{"compound": "ordered Ge0.75Si0.25", "space_group": "No. 51", "system": "-1.5% isotropic strain within the (010) plane", "method": "rVV10", "remark": "without LO-TO splitting", "highest phonon wavenumber at q = 0 (without LO–TO splitting) [cm^-1]": 387}
{"compound": "ordered In0.8Al0.2Sb", "space_group": "No. 160", "method": "GGA-PBEsol", "bulk elastic modulus [GPa]": 44}
{"compound": "ordered In0.5Al0.5P0.25Sb0.75", "space_group": "No. 156", "method": "r²SCAN", "lowest zone-center optical phonon frequency (negative if imaginary) [cm^-1]": 33.80}
{"compound": "silver hexafluorotantalate", "space_group": "No. 132", "method": "GGA-PBEsol", "lowest zone-center optical phonon frequency (negative if imaginary) [cm^-1]": 10.37, "mean electronic dielectric constant ε_∞": 2.627, "mean long-wavelength refractive index": 1.621, "Δn (n_e − n_o)": -0.007}